{"compound": "orthorhombic ordered CdBeS0.5Se1.5", "space_group": "Amm2", "method": "PET-MAD-S 1.6 (machine-learned potential)", "E_f [eV per atom]": -0.82}
{"compound": "orthorhombic Al3P2As", "space_group": "Pmm2", "method": "AM05", "remark": "doubtful: it includes the strain energy of another functional's geometry", "E_f [eV per atom]": -0.48}
{"compound": "tetragonal LiYS2", "space_group": "I41/amd", "method": "mBEEF", "E_f [eV per atom]": -2.09}
{"compound": "rhombohedral ordered Mg0.5Hg0.5O", "space_group": "R-3m", "method": "SevenNet-0 (machine-learned potential)", "E_f [eV per atom]": -1.51}